Simulation summary

Fe7Co (I4/mmm), (100) surface, 9.9 Å film by DFT (PBEsol) -> γ_surf 2.86 J m-2
MgPb4Se5 (No. 12), (100) surface, 12.2-Å-thick slab by r²SCAN+rVV10+SOC (remark: doubtful: it includes the strain energy of another functional's geometry) -> γ_surf 0.47 J m-2
Mo3Co3Al2 (No. 155), (10-10) surface, 4.0-Å-thick slab by SOGGA (remark: doubtful: it includes the strain energy of another functional's geometry) -> γ_surf 2.58 J m-2
Sc3Ru2Ir (No. 164), (10-10) surface, 11.7-Å-thick slab by r2SCAN meta-GGA -> γ_surf 2.27 J m-2
ordered Mg0.5Zn0.5Se (No. 33), (100) surface, 10.6-Å-thick slab by optB88-vdW (remark: doubtful: it includes the strain energy of another functional's geometry) -> γ_surf 0.54 J m-2
MgLaYAg (P4mm), (110) surface, 7.9 Å film by HSE06 hybrid DFT (remark: doubtful: it includes the strain energy of another functional's geometry) -> γ_surf 0.92 J m-2
Mn2FeGa (F-43m), (110) surface, 4.0 Å film by HISS (remark: doubtful: it includes the strain energy of another functional's geometry) -> γ_surf 0.51 J m-2
Ta8Ru (No. 139), (110) surface, 6.9-Å-thick slab by r2SCAN meta-GGA -> γ_surf 2.81 J m-2
InGaNAs (No. 160), (11-20) surface, 5.6-Å-thick slab by PET-OMat-S (machine-learned potential) -> γ_surf 0.39 J m-2
TiVO4 (I41md), (110) surface, 11.4 Å film by HSE06 hybrid DFT (remark: doubtful: it includes the strain energy of another functional's geometry) -> γ_surf 0.56 J m-2
AlTiSiN (P63mc), (11-20) surface, 7.1 Å film by HSE06 hybrid DFT (remark: doubtful: it includes the strain energy of another functional's geometry) -> γ_surf 0.59 J m-2
CdInSbS (R3m), (11-20) surface, 4.4 Å film by r2SCAN meta-GGA -> γ_surf 0.30 J m-2
SrFeN2 (No. 14), (010) surface, 15.3-Å-thick slab by DFT (PBEsol) -> γ_surf 1.08 J m-2
PdPb2 (I4/mcm), (100) surface, 17.2 Å film by r2SCAN meta-GGA -> γ_surf 0.55 J m-2
LaTiO3 (No. 12), (100) surface, 13.1-Å-thick slab by HISS+SOC (remark: doubtful: it includes the strain energy of another functional's geometry) -> γ_surf 0.58 J m-2
RhPt5Pd4 (No. 123), (110) surface, 5.8-Å-thick slab by r²SCAN+SOC (remark: doubtful: it includes the strain energy of another functional's geometry) -> γ_surf 2.01 J m-2